First-principles data

According to r2SCAN, PdCu8 (100) [I4/mmm, no. 139] (t_film = 15.3 Å) has a work function of 4.40 eV. According to PET-MAD-S 1.6 (machine-learned potential), Nb2Ta2VAl [C2/m, no. 12] has a polycrystalline shear modulus in the Voigt-Reuss-Hill approximation of 73.82 GPa, an E_VRH of 191.8 GPa, a maximum zone-centre vibrational frequency of the computational cell of 466.3 cm-1, a formation energy referenced to the R-3m phases of Nb2V3Al and Nb2Ta3Al of -9.410 meV atom⁻¹, a ν (Hill average) of 0.299 and a longitudinal wave speed cL in a polycrystal of 5.082 km s⁻¹.